Calculated properties

amorphous oxide with a metal composition of In:Ga:Zn = 1:3:6, O atom (neighbours Zn at 1.97 Å (which has 4 O), Zn at 2.04 Å (4 O), In at 2.09 Å (5 O), In at 2.33 Å (6 O); 2.45 Å from the defect) at an O vacancy (charge 0; the missing O was bonded to 1 Ga and 3 Zn; nearest metals Ga at 1.4 Å, Zn at 1.7 Å, Zn at 1.8 Å, Zn at 2.5 Å and Zn at 3.5 Å) by LAK with a full core hole on r2SCAN geometries (remark: such values missed their lab check; a learned potential made the glass) -> shift of the onset of the O K-edge absorption (relative to the same atom without the defect) 0.02 eV, shift of the centroid of the O K-edge absorption (relative to the same atom without the defect) 0.14 eV
amorphous In-Ga-Zn oxide (In:Ga:Zn = 4:1:1), O atom (neighbours In at 2.03 Å (which has 4 O), Zn at 2.07 Å (5 O), In at 2.08 Å (5 O); 2.81 Å from the defect) at an O vacancy (charge 0; the missing O was bonded to 4 In; nearest metals In at 2.0 Å, In at 2.1 Å, In at 2.5 Å, In at 2.7 Å and Ga at 3.4 Å) by r2SCAN with half a core hole (remark: such values missed their lab check; a learned potential made the glass) -> shift of the onset of the O K-edge absorption (relative to the same atom without the defect) -0.57 eV, shift of the centroid of the O K-edge absorption (relative to the same atom without the defect) -0.17 eV
InGaZnO4 (amorphous, low density, 4.75 g/cm³), O atom (of a hydroxyl; neighbours Ga at 1.97 Å (which has 4 O), In at 2.14 Å (5 O), Zn at 2.47 Å (4 O); H at 0.981 Å; 0.98 Å from the defect) at interstitial H (charge +1; as a hydroxyl; nearest metals Ga at 2.4 Å, In at 2.7 Å, Zn at 2.9 Å, In at 2.9 Å and Zn at 3.2 Å) by r2SCAN with half a core hole (remark: such values missed their lab check; a learned potential made the glass) -> shift of the onset of the O K-edge absorption (relative to the same atom without the defect) 2.81 eV, shift of the centroid of the O K-edge absorption (relative to the same atom without the defect) 1.33 eV
amorphous Ga-Zn oxide (Ga:Zn = 1:2), O atom (neighbours Ga at 1.86 Å (which has 4 O), Ga at 1.88 Å (4 O), Zn at 2.02 Å (4 O); 3.78 Å from the defect) at an O vacancy (charge 0; the missing O was bonded to 1 Ga and 2 Zn; nearest metals Zn at 1.4 Å, Ga at 1.5 Å, Zn at 2.2 Å, Ga at 3.2 Å and Ga at 3.5 Å) by r2SCAN with a full core hole (remark: such values missed their lab check; a learned potential made the glass) -> shift of the onset of the O K-edge absorption (relative to the same atom without the defect) -0.12 eV, shift of the centroid of the O K-edge absorption (relative to the same atom without the defect) 0.08 eV
amorphous indium gallium oxide with an atomic In:Ga ratio of 1:2, O atom (neighbours Ga at 1.85 Å (which has 4 O), Ga at 1.90 Å (5 O), In at 2.11 Å (5 O); 2.6 Å from the defect) at an O vacancy (charge +2; the missing O was bonded to 3 Ga; nearest metals Ga at 1.8 Å, Ga at 2.1 Å, Ga at 2.8 Å, In at 3.1 Å and Ga at 3.5 Å) by r2SCAN with half a core hole (remark: such values missed their lab check; a learned potential made the glass) -> shift of the onset of the O K-edge absorption (relative to the same atom without the defect) 0.42 eV, shift of the centroid of the O K-edge absorption (relative to the same atom without the defect) 0.27 eV
amorphous form of Ga2O3, O atom (of a hydroxyl; neighbours Ga at 1.88 Å (which has 4 O), Ga at 1.96 Å (6 O); H at 0.978 Å; 0.98 Å from the defect) at interstitial H (charge +1; as a hydroxyl; nearest metals Ga at 2.4 Å, Ga at 2.5 Å, Ga at 2.5 Å, Ga at 2.6 Å and Ga at 3.0 Å) by r2SCAN with half a core hole (remark: such values missed their lab check; a learned potential made the glass) -> shift of the onset of the O K-edge absorption (relative to the same atom without the defect) 2.29 eV, shift of the centroid of the O K-edge absorption (relative to the same atom without the defect) 1.32 eV
amorphous In-Ga-Zn oxide (In:Ga:Zn = 10:1:1), O atom (of a hydroxyl; neighbours In at 2.01 Å (which has 5 O), In at 2.16 Å (6 O), In at 2.49 Å (5 O); H at 1.043 Å; 1.04 Å from the defect) at interstitial H (charge +1; as a hydroxyl; nearest metals In at 2.5 Å, In at 2.6 Å, In at 2.6 Å, In at 2.7 Å and In at 3.2 Å) by r2SCAN with a full core hole (remark: such values missed their lab check; a learned potential made the glass) -> shift of the onset of the O K-edge absorption (relative to the same atom without the defect) 1.73 eV, shift of the centroid of the O K-edge absorption (relative to the same atom without the defect) 1.24 eV
amorphous oxide with a metal composition of In:Ga:Zn = 3:2:1, O atom (neighbours Ga at 1.81 Å (which has 4 O), Ga at 1.88 Å (5 O), In at 2.10 Å (6 O); 3.44 Å from the defect) at an O vacancy (charge 0; the missing O was bonded to 3 In and 1 Ga; nearest metals In at 1.9 Å, In at 2.1 Å, In at 2.4 Å, Ga at 2.4 Å and Ga at 3.7 Å) by r2SCAN with a full core hole (remark: such values missed their lab check; a learned potential made the glass; it may ionize in a larger cell) -> shift of the onset of the O K-edge absorption (relative to the same atom without the defect) -0.08 eV, shift of the centroid of the O K-edge absorption (relative to the same atom without the defect) 0.12 eV